Calculated properties

Ba4Cu5Ag (Amm2) by DFT (PBEsol) => G-modulus 14 GPa, Young's modulus of elasticity 35 GPa
Zn$_3$In$_3$GaAs$_4$Te$_3$ (R3, #146) by r2SCAN+rVV10 => G-modulus 28 GPa, Young's modulus of elasticity 73 GPa
PbZn$_2$O$_4$ (Cmmm, #65) by DFT (r2SCAN) => G-modulus 49 GPa, Young's modulus of elasticity 133 GPa
Sr$_6$Ta$_5$O$_{18}$ (R-3, #148) by DFT (r2SCAN) => G-modulus 74 GPa, Young's modulus of elasticity 189 GPa
Y$_2$HfS$_5$ (Pbam, #55) by DFT (r2SCAN) => G-modulus 46 GPa, Young's modulus of elasticity 117 GPa
CuZr8N8S5 (P2/m) by DFT (r2SCAN) => G-modulus 62 GPa, Young's modulus of elasticity 163 GPa
Hf$_3$As$_3$Te (I-43m, #217) by DFT (r2SCAN) => G-modulus 57 GPa, Young's modulus of elasticity 139 GPa
Tl$_2$YSb$_4$O$_{12}$Cl (P-31c, #163) by r2SCAN+rVV10 => G-modulus 30 GPa, Young's modulus of elasticity 74 GPa
ZrTi$_2$N$_3$ (Immm, #71) by DFT (r2SCAN) => G-modulus 172 GPa, Young's modulus of elasticity 426 GPa
BaY$_4$Ga$_4$ (Pmmn, #59) by r2SCAN+rVV10 => G-modulus 29 GPa, Young's modulus of elasticity 70 GPa
Ba$_8$NiPt$_7$Si$_8$ (R3, #146) by DFT (r2SCAN) => G-modulus 32 GPa, Young's modulus of elasticity 84 GPa
Fe$_2$NiPt$_2$Cu (Fdd2, #43) by DFT (r2SCAN) => G-modulus 68 GPa, Young's modulus of elasticity 183 GPa
Ba$_4$Bi$_2$Se (I-42d, #122) by DFT (r2SCAN) => G-modulus 15 GPa, Young's modulus of elasticity 37 GPa
ordered FeGe$_{0.5}$Si$_{0.5}$ (P4/mmm, #123) by DFT (r2SCAN) => G-modulus 85 GPa, Young's modulus of elasticity 228 GPa
RuAl$_2$ (P6$_2$22, #180) by DFT (r2SCAN) => G-modulus 114 GPa, Young's modulus of elasticity 283 GPa
Pd2Sn3 (P63/mmc) by DFT (r2SCAN) => G-modulus 34 GPa, Young's modulus of elasticity 90 GPa
La$_2$RuVO$_6$ (P2$_1$/c, #14) by DFT (r2SCAN) => G-modulus 62 GPa, Young's modulus of elasticity 168 GPa
HfV4O12 (R-3) by DFT (r2SCAN) => G-modulus 25 GPa, Young's modulus of elasticity 61 GPa
W$_8$ReAl$_2$Si$_6$ (I4mm, #107) by DFT (r2SCAN) => G-modulus 169 GPa, Young's modulus of elasticity 415 GPa
Ca2SeS (R-3m) by r2SCAN+rVV10 => G-modulus 41 GPa, Young's modulus of elasticity 99 GPa
CsRbZn8Sb2Te6O32 (P2) by DFT (r2SCAN) => G-modulus 39 GPa, Young's modulus of elasticity 105 GPa
EuCo$_5$ (P6/mmm, #191) by DFT (r2SCAN) => G-modulus 47 GPa, Young's modulus of elasticity 126 GPa
NaCuTe (P6$_3$/mmc, #194) by DFT (r2SCAN) => G-modulus 20 GPa, Young's modulus of elasticity 51 GPa
ZrVReO$_8$ (P2$_1$, #4) by r2SCAN+rVV10 => G-modulus 43 GPa, Young's modulus of elasticity 106 GPa
Cs$_2$CuNbTe$_4$ (Fddd, #70) by DFT (r2SCAN) => G-modulus 4 GPa, Young's modulus of elasticity 12 GPa
YHf$_2$Au$_7$ (P4/nmm, #129) by DFT (r2SCAN) => G-modulus 49 GPa, Young's modulus of elasticity 132 GPa
HgHf$_2$GeTe$_2$ (P6$_3$/mmc, #194) by r2SCAN+rVV10 => G-modulus 21 GPa, Young's modulus of elasticity 53 GPa
W7Re2B4C7 (P3m1) by DFT (r2SCAN) => G-modulus 295 GPa, Young's modulus of elasticity 707 GPa
ScZr3N (Pm-3m) by DFT (r2SCAN) => G-modulus 64 GPa, Young's modulus of elasticity 165 GPa
CoIrIn6 (Cmmm) by DFT (r2SCAN) => G-modulus 50 GPa, Young's modulus of elasticity 126 GPa
Na$_2$SbAsO$_6$ (Imma, #74) by DFT (r2SCAN) => G-modulus 94 GPa, Young's modulus of elasticity 231 GPa
CsTh2Te3 (P-3m1) by DFT (r2SCAN) => G-modulus 15 GPa, Young's modulus of elasticity 41 GPa